Calculated properties

According to HSE, the (10-10) surface of SrZnO2 (P3121) (6.5 Å film) has a surface energy of 0.95 J/m².
According to GGA-PBEsol, the (11-20) surface of BaYPd2Ga2 (P-3m1) (9.0 Å film) has a surface energy of 1.05 J/m².
At the r²SCAN level, the (100) facet of Sc<sub>2</sub>HfGe<sub>2</sub> (P4/mbm) (3.6 Å film) shows a surface energy of 1.91 J/m².
According to HSE, the (001) facet of Hf<sub>4</sub>TaN<sub>4</sub> (I4/m) (6.8 Å film) (remark: doubtful: it includes the strain energy of another functional's geometry) has a surface energy of 1.76 J/m².